[DFT (r2SCAN)] lead zirconium oxide (PbZrO3) (Pnma), (101) surface plane: surface energy = 0.8 J/m²
[r2SCAN+rVV10] ordered CrSe0.25S0.75 (I4/mmm): largest atomic moment = 3.48 μB, magnetisation = 0.00 T, size of the spin polarisation at Fermi level = 2 %, lead of parallel spins over the best other order = -64 meV per magnetic atom
[DFT (r2SCAN)] Cu2WTe4 (I-43m): volume = 38 Å³ per atom
[r2SCAN+rVV10] K6Li3Al3Sb2As4 (C222): energy of formation = -0.7 eV per atom
[r2SCAN+rVV10] CdSiAsP (I212121): volume = 22 Å³ per atom
[DFT (r2SCAN)] gallium sesquiselenide (Ga2Se3) (P61): calculated band gap = 1.4 eV [measured: Ga2Se3 (β, Cc): band gap = 2.04 eV (77 K, indirect, electroabsorption)]
[DFT (r2SCAN)] hollandite iridium(IV) oxide: density = 9.31 g/cm³, energy above competing phases = 151 meV/atom, cohesive energy = 5.07 eV/atom [measured: IrO2 (tetragonal, P42/mnm): density = 11.7 g/cm³ (298 K), cohesive energy = 4.6736 eV per atom (0 K)]
[hybrid DFT (HSE06)] Li6TaSb17O48 (P1): energy of formation = -1.6 eV per atom
[DFT (r2SCAN)] Mg3Mn2Te5 (Imm2): density = 4.14 g/cm³, energy above competing phases = 14 meV/atom, cohesive energy = 3.16 eV/atom
[HSE06+D3] rhombohedral C60 polymer (carbon) (R-3m): calculated least direct gap = 1.50 eV, density = 2.03 g/cm³, energy above competing phases = 434 meV/atom [measured: C (diamond, Fd-3m): smallest direct gap = 7.4 eV (single crystal, 300 K, type IIa, optical); C (graphite, P63/mmc): density = 2.27 g/cm³ (293 K, crystal density)]
[r2SCAN+rVV10] Rb2CuNbTe4 (Fddd): shear modulus = 7 GPa, Young's modulus = 18 GPa
[DFT (r2SCAN)] Cu9Nb8O24 (C2/m): volume = 14 Å³ per atom
[DFT (r2SCAN)] Zn7Al22O40 (P1): energy of formation = -3.0 eV per atom
[DFT (r2SCAN)] CoNi3Pt2 (P-3m1): largest atomic moment = 2.09 μB, magnetisation = 0.76 T, size of the spin polarisation at Fermi level = 62 %, lead of parallel spins over the best other order = 34 meV per magnetic atom
[DFT (r2SCAN)] LiMnPd14S16 (Cm), (121) surface: surface energy = 0.9 J/m²
[DFT (r2SCAN)] Sr4Zn2Ge (Pnma): net moment = 0.0 μB per atom
[DFT (r2SCAN)] LaNi2Zn3 (Amm2): volume = 16 Å³ per atom
[DFT (r2SCAN)] EuThSe2 (R-3m): largest atomic moment = 6.81 μB, magnetisation = 0.75 T, size of the spin polarisation at Fermi level = 13 %
[an estimate of Ce³⁺'s light (r2SCAN+U ΔSCF and a learned potential's force constants)] Li2SrCaGa2N4 (P21/c), site: Sr: estimated Stokes shift of Ce³⁺ = 0.23 eV, estimated width of each of Ce³⁺'s two emission bands at 300 K = 197 meV
[DFT (r2SCAN)] Pd15As2 (R-3): net moment = 0.0 μB per atom
[r2SCAN+U] K2VO(P2O7) (P212121) (remark: the magnetic order is undecided): largest atomic moment = 0.71 μB, magnetisation = 0.06 T, lead of parallel spins over the best other order = 0.0 meV per magnetic atom
[r2SCAN+rVV10] RbGa4Ge (Pmn21): shear modulus = 13 GPa, Young's modulus = 33 GPa
[DFT (r2SCAN)] Lu4Co7Ga (R-3m): density = 10.81 g/cm³, energy above competing phases = 10 meV/atom, cohesive energy = 4.70 eV/atom, states at Fermi level = 0.72 per eV per atom
[DFT (r2SCAN)] Ti3TaNbC4N (Cm): net moment = 0.0 μB per atom
[DFT (r2SCAN)] ScRu2 (Fd-3m): volume = 16 Å³ per atom
[r2SCAN+rVV10] ZnMnF6 (R-3): bulk modulus = 46 GPa
[DFT (r2SCAN)] PdPt2Cu (Cmmm): net moment = 0.0 μB per atom
[DFT (r2SCAN)] Zr4Mn3Fe2Ni2Ru (Amm2): net moment = 1.1 μB per atom
[PET-OMATPES, in a cluster expansion on structures that the potential relaxed and DFT didn't] Heusler Co2MnSi, pair: Mn Si: disordering temperature by a learned potential's cluster expansion = 3400 K, temperature of full disorder by a learned potential's cluster expansion = 3540 K, share of antisites at 1000 K by a learned potential's cluster expansion = 0.0 %, ordering energy by a learned potential's cluster expansion = 95 meV per atom
[DFT (r2SCAN)] CoAlSi (F-43m): energy of formation = -0.3 eV per atom
[hybrid DFT (HSE06)] Cs2GaReN4 (I-4): calculated band gap = 3.5 eV
[r2SCAN+rVV10] ZnInGaS4 (I-4): shear modulus = 26 GPa, Young's modulus = 66 GPa